DFT results

With r2SCAN, we obtain for AuMgNaF6 (P312) (remark: doubtful: a missing or small moment may come from starting with too little spin, or none) an electronic density of states near the Fermi level (within about 0.2 eV) of 1.122 states/eV per atom.